RPBE//rev-vdW-DF2 run on reaction MoH2Cp2* + H* → MoHCp2* + H2* on Mo(321) precovered with 10.8 H per nm², simulation cell of 1.67 nm² in the surface plane (remark: an adsorbate's ring lies on the surface, and has nearly left its metal; the barrier may be too high, as the path starts above the reactants' lowest state) finished: activation barrier from the separately adsorbed reactants = 2.22 eV
r2SCAN meta-GGA run on o-HfO₂ (Pca2₁, orthorhombic), Si-Si pair (Si_Hf–Si_Hf), charge -2, C1 symmetry, local vibrational mode: the 2nd highest of 7 finished: share of the mode's kinetic energy (on an O 1.66 Å from the defect's Si) = 0.03, share of the mode's kinetic energy (on an O 1.67 Å from the defect's Si) = 0.02
LAK ΔSCF on r²SCAN geometries run on amorphous In-Zn oxide (In:Zn = 2:1), In atom (neighbours O at 2.03, 2.06, 2.12 and 2.14 Å; nearest metal Zn at 3.16 Å), defect-free, quenched sample 5 (remark: not checked against measurements; a learned potential made the glass) finished: core-level In 3d binding-energy shift (relative to its element's mean in the defect-free film) = 0.58 eV
one-shot HSE06 on r²SCAN+rVV10 orbitals and geometries run on a free-standing (001) film of 6 cation layers cut from polar orthorhombic (Pca21) Hf0.5Zr0.5O2, polar axis c, Hf and Zr in alternate planes, 1×2 cell, with 2 × (OH⁻ added on the positive face and H⁺ added on the negative face), doped with 1 Y for Hf and 1 interstitial H per 53 Å² cell, dopants in the outermost cation layer at the polarization's positive face (remark: not checked against measurements; includes a lasting rearrangement of the host) finished: solution energy (taking up bixbyite Y2O3 and H2O and giving off monoclinic HfO2) = -1.076 eV per Y
optB88-vdW//rev-vdW-DF2 run on atomic fluorine adsorbed on rhodium (111) with fluorine preadsorbed at 9.9 atoms/nm², simulation cell of 1.01 nm² in the surface plane (remark: the same calculation in rev-vdW-DF2 missed its lab check on clean surfaces) finished: adsorption energy (negative if bound) = -3.01 eV, change in adsorption energy from the clean surface (positive if weaker) = 0.73 eV
r²SCAN+rVV10 run on zinc-blende ZnS(110) with one H₂S per top-layer Zn, one third dissociated into SH and H, etch step *Zn + *SH + HF(g) + HF(g) → *Zn-F + HF(g) + H2S(g) (HF turning SH into H2S, with a second HF as the proton's relay), lateral cell area of 1.22 nm² (remark: other bonds change too; the reference surface relaxed to a lower form) finished: zero-point correction to the reaction energy (from the separated reactants to the separated products) = -0.05 eV
HSE06 hybrid DFT run on ordered Hf₀.₅Zr₀.₅O₂ (Pc, monoclinic), Al-N pair (Al_Hf–N_O), polar orthorhombic phase, Hf and Zr in alternate (001) planes, charge -1, spin 1/2, on the O site with 2 Hf and 1 Zr at a mean 2.11 Å, about C1 symmetry, nucleus: N with 1 Al at 1.97 Å, 1 Hf at 2.23 Å and 1 Zr at 2.25 Å, part of the defect and with the most spin (remark: this charge is never the stable one) finished: principal ¹⁴N hyperfine value (smallest in size) = -15.0 MHz, principal ¹⁴N hyperfine value (middle in size) = -15.9 MHz, principal ¹⁴N hyperfine value (largest in size) = 97.8 MHz, core-polarization part of the isotropic ¹⁴N hyperfine coupling = -38.5 MHz
r²SCAN+rVV10//rev-vdW-DF2 run on reaction HfH(cyclo[CCHCHCHCH])Cp(NH)* → HfHCp(NH)* + cyclo[CCHCHCHCH]* on Hf/N-terminated HfN(100) (remark: the same calculation in rev-vdW-DF2 missed its lab check; only an estimate, as no saddle converged) finished: activation barrier from the adsorbed reactant = 1.48 eV
PBEsol ΔSCF on r²SCAN+rVV10 geometries run on clean Co(0001), surface Co atom (bonded to 2 H and 9 Co; 0.1 Å above the adsorbate-free surface's top heavy atom) beside the adsorbed product of the step H2 → H* + H* (H2 dissociates at a bond to H), at a coverage of 1.19/nm² (remark: its calibration, in a metal, may not carry over; the product may have lower forms; about the mean of a spin-split line) finished: core-level Co 2p3/2 binding energy (from the Fermi level, calibrated to one measured line) = 778.17 eV
HSE06 hybrid DFT run on wurtzite AlN (P63mc), Ca on Al's site next to S on N's site, in its lowest form at each charge (remark: not checked against measurements) finished: relaxation volume (charge 0) = 23.9 Å³, slope of the formation energy with tensile biaxial strain in the (001) plane (charge 0) = -573 meV/%, slope of the formation energy with tensile strain under uniaxial stress along [100] (charge 0) = -203 meV/%
r²SCAN ΔSCF on r²SCAN+rVV10 geometries run on hydroxylated (111)-oriented slab of bixbyite In₂O₃ with 3.4 bridged OH groups per nm², O atom (in CH4GaO; bonded to H and Ga; accepting an H bond from O) of the adsorbed product of the step O-GaMe2* + H2O → O-GaMe(OH)* + CH4 (earlier: GaMe3 binds at O-H and loses Me as CH4), at a coverage of 0.56/nm² (remark: its lab check passed, but had no case like this; the product may have lower forms) finished: core-level O 1s binding energy (from the vacuum level of the adsorbate-free surface, calibrated to one measured line) = 536.08 eV, core-level O 1s binding-energy shift (relative to the substrate's own line) = 2.21 eV, initial-state part of the O 1s shift (relative to the substrate's own line) = 0.39 eV, final-state (screening) part of the O 1s shift (relative to the substrate's own line) = 1.82 eV
r2SCAN meta-GGA run on monoclinic Ga₂O₃, Zr-vacancy pair (Zr_Ga–Vac_Ga), 4-fold O-coordinated Ga site (mean distance 1.84 Å) and 4-fold O-coordinated Ga site (mean distance 1.84 Å), total magnetic moment 1 μB for q = -1 and 0 μB for q = -2, metastable configuration for q = -1 (remark: it has rearranged away from the named sites; one charge is never the lowest (negative U); the host also self-traps holes; from an extrapolated curve; such barriers missed their lab check, and real ones can be far lower) finished: classical capture barrier from the configuration-coordinate curves (hole capture at charge -2) = 0.01 eV, Marcus capture barrier (hole capture at charge -2) = 0.01 eV
rev-vdW-DF2//r²SCAN+rVV10 run on Cl-covered Pd(100) at a coverage of 6.6 Cl atoms/nm², starting from the clean surface, reaction Cl(g) → Cl(surface), lateral cell area of 1.21 nm² (remark: r2SCAN+rVV10 missed its lab check; its electronic state is in doubt; r2SCAN+rVV10's magnetism here may be an artefact) finished: mean reaction energy (from zero up to this coverage) = -3.17 eV
rev-vdW-DF2 run on CHCHC on Si-terminated Mo₅Si₃(110) (remark: this method missed its lab check) finished: formation energy (against CH4(g) and H2(g)) = 3.61 eV
r²SCAN + Landauer transport run on Ni-decorated Σ3(111)/[1-10] coherent twin GB in fcc-Al, dopant on Al site, 7.24 dopant atoms/nm² (remark: this method missed its lab check on pure metals' clean boundaries; the solute hardly binds there; the solute's site lies off the boundary plane; may not be converged) finished: specific resistance added to the clean boundary's = 0.324 fΩ m², specific resistance = 0.460 fΩ m², mean electron reflection probability = 39.1 %, Landauer conductance per area = 0.8505 ×10¹⁵ S/m²
HSE06 on r²SCAN geometries run on gallium zinc oxide (amorphous, 1 Ga per 1 Zn), O atom (bonded to 2 Ga and 1 Zn at 1.81 to 1.98 Å), quenched structure 7, no defects (remark: such values missed their lab check; a learned potential made the glass) finished: quadrupole coupling C_Q of ¹⁷O = -4.74 MHz
r2SCAN meta-GGA run on Zr solute at the CSL-matched Cu(111)‖Ti(0001) interface, areal solute density 1/0.66 nm⁻², commensurate 4:3 surface cells, θ = 30°, ε(Ti) = -0.6%, -0.6% (remark: not checked against measurements; an idealized interface, with no sites tried inside the Ti; the conductor would break within itself first) finished: free-surface segregation energy from a substitutional site in bulk Cu (negative if bound) (solute on the Cu fracture surface) = -0.36 eV
r²SCAN+rVV10 run on CoCp(CO)2 adsorbed on GaN(0001), with NH2 on three in four of the top Ga atoms and NH3 on the rest, coverage 0.95 per nm², intact (remark: the slab has an unscreened polarization field) finished: deformation energy of the surface = 0.01 eV, deformation energy of the adsorbate = 0.00 eV, interaction energy of the deformed adsorbate and surface = -0.63 eV, nonlocal dispersion term of the adsorption energy = -0.38 eV
HSE06 on r²SCAN geometries run on amorphous oxide with a metal composition of In:Ga:Zn = 2:3:1, O atom (bonded to 1 In and 2 Ga at 1.81 to 2.20 Å), quenched structure 6, no defects (remark: such values missed their lab check; a learned potential made the glass) finished: quadrupole coupling C_Q of ¹⁷O = -3.77 MHz
PBEsol at r²SCAN's lattice run on c-BN, vacancy-H pair (Vac_N–Hᵢ), q = 0, C3v finished: bond length H-B (at the defect) = 1.123 Å
r²SCAN with half a core hole run on amorphous In-Zn oxide (In:Zn = 1:1), O atom (neighbours Zn at 1.93 Å (which has 4 O), In at 2.03 Å (4 O), Zn at 2.05 Å (5 O), Zn at 2.08 Å (4 O); 2.42 Å from the defect) at an O vacancy (charge +2; the missing O was bonded to 2 In and 2 Zn; nearest metals In at 2.4 Å, In at 2.7 Å, Zn at 2.7 Å, Zn at 2.7 Å and Zn at 2.7 Å), 1 eV broadening, energy scale calibrated to ZnO's measured peak (remark: such values missed their lab check; a learned potential made the glass) finished: onset of the O K-edge absorption (where the cross-section reaches 0.25 Mb) = 531.05 eV, centroid of the O K-edge absorption (over 528 to 548 eV) = 538.68 eV, peak energy of the O K-edge absorption (1st of 2 peaks) = 536.2 eV, peak energy of the O K-edge absorption (2nd of 2 peaks) = 541.0 eV
G0W0@ωB97X-D3(BJ)//ωB97X-D3(BJ) run on gaseous FeCp(SiH3)(CO)2, name: dicarbonyl(cyclopentadienyl)(silyl)iron (remark: not checked against measurements) finished: binding energy of occupied level 13 (counted from the highest, with levels of like energy grouped) = 15.4 eV, binding energy of occupied level 14 (counted from the highest, with levels of like energy grouped) = 15.5 eV, binding energy of occupied level 15 (counted from the highest, with levels of like energy grouped) = 15.9 eV, binding energy of occupied level 16 (counted from the highest, with levels of like energy grouped) = 17.3 eV, binding energy of occupied level 17 (counted from the highest, with levels of like energy grouped) = 18.3 eV, binding energy of occupied level 18 (counted from the highest, with levels of like energy grouped) = 18.5 eV
r2SCAN meta-GGA run on dangling bond on an N atom bonded to three Ga, near the Al₂SiO₅–GaN(0001) interface, 1.0 Å into the GaN from interface 2, the N face, (000-1), of GaN against Al2SiO5, total charge 0, reaction: N-H → bare N + H on a nearby anion (remark: one path at one site in one model; the products have a lower arrangement; not checked against measurements) finished: reverse barrier = 0.11 eV, reaction energy (final less initial state) = 1.75 eV
DD-RSH-CAM run on B1 PbS, Ge incorporated on the Pb sublattice finished: distance from the Ge atom to its nearest neighbour, S (charge 0) = 2.49 Å, displacement of the Ge atom from the lattice site (charge 0) = 0.32 Å
HSE06 hybrid DFT run on nitrogen substituting for oxygen near the interface of amorphous Al₂O₃ on amorphous InGaZnO₄, at a depth of 0.6 Å in amorphous InGaZnO₄ from interface 2, with 1 Al, 1 Ga and 1 In nearest neighbors (remark: one site in one model; includes a wider rearrangement of the stack; not converged with the cell's size; an unsure charge correction; this method missed its lab check) finished: effective correlation energy U (charge +2) = -0.86 eV, effective correlation energy U (charge +1) = 1.38 eV
ωB97M-V/SMD//B3LYP-D4 run on second TS in the oxidation of the Ga-As linkage of the Ga(OH)₂(H₂O)-AsH₂ GaAs cluster by H₂O₂ in aqueous solution, 6 further explicit waters, etchant at 1 mol/L, multistep oxidation; at this point: As-O forms, Ga-As breaks, O-O breaks and H transfer (remark: probably too high, as this functional overestimates saddles with a long O-O bond) finished: Ga-As Wiberg bond order (bond to the leaving group) = 0.65, intrinsic atomic orbital charge on the central Ga = 1.13 e, intrinsic atomic orbital charge on the leaving As = -0.11 e
B3LYP-D4/C-PCM run on first transition state for Sc-N bond cleavage by F⁻ in the ScN cluster model ScCl₂(H₂O)-NHSc(OH)₂(H₂O) in water, 3 further explicit waters, etchant at 1 mol/L, a path on which the metal first binds the new group; at this point: Sc-F forms finished: Sc-N distance (bond to the leaving group) = 2.166 Å, magnitude of the imaginary frequency = 116 cm-1, Sc-F distance (forming bond) = 2.870 Å, angle between the forming bond and the bond to the leaving group = 93 degrees
TASK on r²SCAN geometries run on In₂O₃ (cubic, Ia-3) with a substitutional Bi content of 4.8×10²⁰/cm³ (1.56% of In lattice sites), neutral dopants periodically arranged on sites of symmetry -3 with 6-fold oxygen coordination, undoped lattice constants from r2SCAN, SOC omitted (remark: not checked against measurements) finished: calculated band gap of the undoped host = 2.666 eV
r²SCAN ΔSCF on r²SCAN+rVV10 geometries run on NiSi(010) (clean surface, Pnma indexing, b = shortest axis), C atom (bonded to 3 H and N; one of 3 alike) of intact adsorbed NMe3, at a coverage of 0.89/nm² (remark: not checked against measurements; the thin slab distorts; the surface is metastable, as it has a lower form) finished: core-level C 1s binding-energy shift (relative to C bonded to 3 H and N in gaseous NMe3, after adding the adsorbate-free surface's work function) = -0.25 eV, initial-state part of the C 1s shift (relative to C bonded to 3 H and N in gaseous NMe3, after adding the adsorbate-free surface's work function) = 1.97 eV, final-state (screening) part of the C 1s shift (relative to C bonded to 3 H and N in gaseous NMe3, after adding the adsorbate-free surface's work function) = -2.22 eV
r²SCAN with HSE06 band edges run on rhombohedral perovskite LaAlO₃, Br incorporated on the O sublattice (remark: a further charge may be stable; this method missed its lab check) finished: highest stable charge = 1 e, lowest stable charge = 0.00 e
PBEsol on r²SCAN geometries run on AuAl₂ (Fm-3m, cubic), Ni solute, chemical potentials bounded by the elemental phases or spontaneous vacancy formation, competing compounds not considered (remark: the same calculation in r2SCAN missed its lab check; this route is in doubt) finished: equilibrium activation energy of diffusion by Al vacancies, from its most stable site (Au-rich) = 2.46 eV, equilibrium activation energy of diffusion by Al vacancies, from its most stable site (Al-rich) = 5.18 eV
DD-PBE0 on HSE06 geometries run on GaP, O-Te pair (O_P–Te_P), charge +1, spin 1/2, about C1 symmetry, nucleus: Ga with 1 O at 1.95 Å, 2 P at 2.34 to 2.37 Å and 1 Te at 2.67 Å, 3.76 Å from the atom with the most spin (remark: this charge is never the stable one) finished: net spin on the atom (in its Voronoi cell) = 0.039 electrons